Calculated properties

| formula | space group | case | experiment | method | remark | result |
|---|---|---|---|---|---|---|
| Ge<sub>3</sub>Si<sub>3</sub>N<sub>8</sub> | R3, #146 | Ge<sub>Si</sub><sup>×</sup> center, periodic cell with 28 atoms | - | PBE+D3(BJ) | - | calculated maximum gap around the Fermi energy 2.806 eV; calculated electronic gap between occupied and empty levels 2.806 eV |
| ferroelectric lithium niobate | R3c, #161 | - | static permittivity = 28 (single crystal, along polar axis) | GGA-PBEsol | - | static dielectric constant κ 38.4 |
| TiRuO4 | Cmmm | (010) surface, 13.3 Å film | - | GGA-PBE | - | work function 5.86 eV |
| Ga<sub>3</sub>Al<sub>3</sub>P<sub>5</sub>As | P3m1, #156 | Si<sub>P</sub> center (site 1 of 5), 20% Si-doped | - | GGA-PBEsol | - | a 3.855 Å; cell parameter along the c axis 19.55 Å; avg. dopant–NN distance (4 neighbors) 2.466 Å; relative change in mean atomic volume 1.387 % |
| monoclinic aluminum niobate | - | (100) surface plane, 17.4 Å thick film | - | vdW-DF-cx | - | EA 4.50 eV |
| Ge<sub>3</sub>C | P3m1, #156 | (11-20) surface plane, 9.0 Å thick film | - | GGA-PBE | doubtful: it includes the strain energy of another functional's geometry | surface energy σ 0.32 J/m² |
| 4H-tin disulfide | - | atomically thin sheet, thickness of 2 layers | - | PBE+D3(BJ) | - | energy of cleavage 0.33 J/m² |
| diaspore (HAlO<sub>2</sub>) | - | (110) surface plane, 5.5 Å thick film | - | PBE+D4 | doubtful: the cells may differ in a second way, such as a distortion that only some of them made, so their differences needn't come from the stated change | IP 6.91 eV |
| SrCaSn<sub>2</sub>O<sub>6</sub> | Fm-3m, #225 | - | - | GGA-PBE | - | ΔH<sub>f</sub> -2.12 eV/atom |
| ScInN<sub>2</sub> | R-3m, #166 | (10-10) surface plane, 4.7 Å thick film | - | GGA-PBEsol | - | work function 3.71 eV |
| BaPbZr2O6 | P4/mmm | - | - | GGA-PBE | doubtful: it includes the strain energy of another functional's geometry | ΔH<sub>f</sub> -2.97 eV/atom |
| YSc<sub>2</sub>In<sub>2</sub>N<sub>5</sub> | C2/m, #12 | V<sub>N</sub><sup>×</sup> center (next to 3 In, 1 Sc and 2 Y), pure-element reservoirs, 30-atom supercell | - | MACE-MPA-0 (machine-learned potential) | - | formation enthalpy 2.00 eV |